DFT results

Q: What does rev-vdW-DF2//r²SCAN+rVV10 give for the reaction Ru(tmm)(CO)3 → Ru(tmm)(CO)2* + CO* (Ru(tmm)(CO)3 = tricarbonyl(trimethylenemethane)ruthenium) at a full inhibitor layer of 3-hexyne (bound by hexyne → C6H9* + ½ H2; 3.4 per nm²) on clean (110) facet of W (1.48 nm² periodic slab model) (remark: not checked against measurements; a higher saddle may lie on the way)?
A: The ETS relative to the separated reactants is 2.49 eV, the barrier height measured from the adsorbed state is 2.90 eV and the shift of the transition-state energy by the inhibitor, inhibited less uninhibited surface, each at its best site is 7.41 eV.

Task: estimate the r²SCAN+rVV10 result for the reaction [C5H13O2Si]* + Ru(PhEt)(Et-chd) → [C5H13O2Si]Ru(PhEt)* + Et-chd (Ru(PhEt)(Et-chd) = (1-ethyl-1,4-cyclohexadiene)(ethylbenzene)ruthenium) at a full inhibitor layer of trimethoxy(propyl)silane (bound by Si(nPr)(OMe)3 + H* → SiC5H13O2* + CH4O; 2.8 per nm²) on a-SiO2 (4.1 OH/nm²) (1.45 nm² periodic slab model) (remark: not checked against measurements; from a constrained structure, not a true saddle; one patch of a glass that a learned potential made; the constraint may raise the top; the slab has a lower form; the true top may be higher).
Answer: ETS relative to the separated reactants 2.30 eV

Q: What does r²SCAN+rVV10 give for the reaction Si-Si + HF → Si-F + H-Si of one molecule with one Si-Si bond in amorphous Si44O66 (SiOₓ, x = 1.5) (representative site, bond length 2.32 Å, first shell of attacked Si: 3 O + 1 Si, first shell of leaving Si: 2 O + 2 Si at 97°, 109°, 130° to the bond) (remark: barely checked against measurements; the glass is a bond-switching model; other bonds change too; probably about 0.2 eV too low, to judge by coupled cluster on molecules; the highest of 2 saddles; leaves out any barrier to the bond's final parting; a higher saddle may lie on the way)?
A: The TS energy (relative to the isolated molecule and bare glass) is 1.22 eV and the barrier to reaction from the molecule's energetically most favourable state beside the bond is 1.35 eV.

Q: What does rev-vdW-DF2//r²SCAN+rVV10 give for the reaction Ti(NMe2)4 → C8H23N4Ti* + H* (by C-H scission; Ti(NMe2)4 = tetrakis(dimethylamido)titanium) at a full inhibitor layer of acetylacetone (enol) (bound by Hacac → C5H7O2* + ½ H2; 2.5 per nm²), less one molecule per cell, on clean (0001) facet of Ru (1.57 nm² periodic slab model) (remark: not checked against measurements)?
A: The ETS relative to the separated reactants is -0.28 eV, the barrier height measured from the adsorbed state is 0.49 eV, the shift of the transition-state energy by the inhibitor, inhibited less uninhibited surface, each at its best site is 2.37 eV and the energy change of reaction from isolated reactants to adsorbed products is -0.77 eV.

Q: What does r²SCAN+rVV10 give for the reaction Si-H + HCl → Si-Cl + H2 of one molecule with one Si-H bond in amorphous SiC:H dielectric whose H atomic fraction is 42% (represented by Si40C44H60) (3-bond average, typical sites) (remark: barely checked against measurements; the glass is a bond-switching model; probably about 0.2 eV too low, to judge by coupled cluster on molecules)?
A: The TS energy (relative to the isolated molecule and bare glass) is 1.69 eV and the barrier to reaction from the molecule's energetically most favourable state beside the bond is 1.57 eV.

Q: What does HSE06-D3(BJ)//r²SCAN+rVV10 give for the reaction N-H* + PCl3 → N-PCl2* + HCl on amorphous Si3N4 with 4.3×10¹⁴ cm⁻² NH2 and 4.3×10¹⁴ cm⁻² NH (1.16 nm² periodic slab model) (remark: r2SCAN+rVV10 missed its lab check on barriers; its edge-sharing tetrahedra may be unusually reactive; one patch of a glass that a learned potential made; the slab has a lower form)?
A: The ETS relative to the separated reactants is -0.51 eV.

Task: estimate the optB88-vdW//r²SCAN+rVV10 result for the reaction [C6H5N]H* + Hf(NMe2)4 → [C6H5N]Hf(NMe2)3* + HNMe2 (Hf(NMe2)4 = tetrakis(dimethylamido)hafnium) at a full inhibitor layer of aniline (bound by aniline + OH* → C6H6N* + H2O; 4.2 per nm²) on a-HfO2 (6.7 OH/nm²) (1.19 nm² periodic slab model) (remark: not checked against measurements; a higher saddle may lie on the way; an unconfirmed saddle; one patch of a glass that a learned potential made).
Answer: ETS relative to the separated reactants 0.80 eV and barrier height measured from the adsorbed state 1.77 eV

Task: estimate the rev-vdW-DF2//r²SCAN+rVV10 result for the reaction Hf(NMe2)4 → Hf(NMe2)3* + NMe2* (Hf(NMe2)4 = tetrakis(dimethylamido)hafnium) at a full inhibitor layer of butylamine (bound by BuNH2 → C4H10N* + ½ H2; 6.1 per nm²), less one molecule per cell, on clean (111) facet of Cu (1.48 nm² periodic slab model) (remark: not checked against measurements; a surface atom is drawn up, over an unknown barrier; from a constrained structure, not a true saddle; the inhibitors move aside, over an unknown barrier).
Answer: ETS relative to the separated reactants 3.30 eV and barrier height measured from the adsorbed state 3.83 eV

Q: What does optB88-vdW//r²SCAN+rVV10 give for the reaction [C5H7O2]* + MoCp2H2 → H* + [C5H7O2]MoH(C5H5)2 (MoCp2H2 = bis(cyclopentadienyl)dihydridomolybdenum) at a full inhibitor layer of acetylacetone (enol) (bound by Hacac + OH* → C5H7O2* + H2O; 3.6 per nm²) on a-Al2O3 (7.2 OH/nm²) (1.11 nm² periodic slab model) (remark: not checked against measurements; from a constrained structure, not a true saddle; one patch of a glass that a learned potential made; the slab has a lower form)?
A: The ETS relative to the separated reactants is 7.88 eV and the barrier height measured from the adsorbed state is 8.69 eV.

Task: estimate the r²SCAN+rVV10 result for the reaction P-O + H2 → P-H + H-O of one molecule with one P-O bond in PSG with a cation fraction P/(P + Si) of 1/9 (model Si32P4O74) (single reaction site chosen for low E_product, 1.58 Å bond, first shell of attacked P: 4 O, of leaving O: 1 P and 1 Si, θ(P–O–Si) = 147°) (remark: barely checked against measurements; the glass is a bond-switching model; probably about 0.2 eV too low, to judge by coupled cluster on molecules; the highest of 2 saddles; the H passes by way of another atom; a higher saddle may lie on the way).
Answer: TS energy (relative to the isolated molecule and bare glass) 2.09 eV and barrier to reaction from the molecule's energetically most favourable state beside the bond 2.13 eV

Task: estimate the r²SCAN+rVV10 result for the reaction [C4H10N]* + MoO2Cl2 → Cl* + [C4H10N]MoO2Cl* at a full inhibitor layer of butylamine (bound by BuNH2 → C4H10N* + ½ H2; 5.9 per nm²), less one molecule per cell, on bare Mo(110) (1.54 nm² cell) (remark: not checked against measurements; the top may be a constrained point on the way into the layer).
Answer: ETS relative to the separated reactants -0.42 eV

Q: What does rev-vdW-DF2//r²SCAN+rVV10 give for the reaction RuCp2 → C10H9Ru* + H* (by C-H scission, with the H going to the surface's N; RuCp2 = bis(cyclopentadienyl)ruthenium) at a full inhibitor layer of butylphosphonic acid (bound by BuPO3H2 → PC4H10O3* + ½ H2; 5.6 per nm²) on TiN(100) (clean surface) (1.78 nm² periodic slab model) (remark: not checked against measurements; a surface atom is drawn up, over an unknown barrier; from a constrained structure, not a true saddle)?
A: The ETS relative to the separated reactants is 14.38 eV and the shift of the transition-state energy by the inhibitor, inhibited less uninhibited surface, each at its best site is 13.96 eV.